{"formula": "monoclinic hafnium(IV) oxide", "sg": "P21/c", "case": "Zr dopant on a Hf site complexed with H in an interstitial position (Zr_Hf–H_i), N↑ − N↓ equivalent to 1 μB at q = 0 and 0 μB at q = -1, higher-lying local minimum at q = -1", "xc": "DD-r²SCAN", "remark": "one charge is never the lowest (negative U); a lower electronic state was found; such barriers missed their lab check, and real ones can be far lower", "classical electron capture barrier at charge 0 from the configuration coordinate diagram [eV]": 0.03, "Marcus barrier height for electron trapping at the defect with charge 0 [eV]": 0.04}